Compound; Space group; Case; Theory; Remark; Ionization potential (IP) [eV]
monoclinic CoMn2O6; C2/m; isolated sheet, 1 monolayer; HSE06+D3(BJ); not the ground state; 9.6
(100) tetragonal GaIn4NAs4 surface; I-4; film 18.2 angstroms in thickness; r2SCAN; -; 5.2
monoclinic InTl5S4; C2/m; isolated sheet, 2 ML; HLE17; -; 5.4
Sb4S3Se3; Pmc21; sheet, 1 layer; HSE06@PBE; doubtful; 5.8
(11-20) rhombohedral AlInPSb surface; R3m; film 6.3 angstroms in thickness; r²SCAN+rVV10; -; 5.2
(010) monoclinic GaCaLiN2 surface; P21/c; film 6.9 angstroms in thickness; PBEsol+D3; -; 3.8
(100) tetragonal V2BiYO8 surface; I-4m2; film 7.2 angstroms in thickness; LDA; -; 7.6
(100) monoclinic Sc2YN3 surface; P21/m; film 16.9 angstroms in thickness; r2SCAN; -; 3.1
(100) orthorhombic PdRb2SSe surface; Cmc21; film 3.7 angstroms in thickness; r2SCAN; -; 3.0
Y2VAsO8; I-4m2; (100) surface, 10.6 Å film; vdW-DF-cx; -; 7.4
(100) orthorhombic Ga5PSb4 surface; Imm2; film 6.3 angstroms in thickness; r2SCAN; -; 5.0
AuI; C2/m; sheet, 2 layers; sX-LDA; -; 6.0